DFT results

## alpha-cristobalite SiO2 (101) surface carrying 4.9 × 10¹⁴ single silanols/cm², band of the Si-O stretch of OH bonded to Si (mixed with the bend of OH bonded to Si; the lower in wavenumber of 2 such; 2 modes per cell) at the reacting site after the step O-SiH2I* + H2O → O-SiH2(OH)* + HI (earlier: SiH2I2 binds at O-H and loses I as HI), 1.6 nm² cell
rev-vdW-DF2 results
remark: such values missed their lab check in r2SCAN+rVV10; the product may have lower forms
intensity-weighted centroid of the harmonic frequencies: 859 1/cm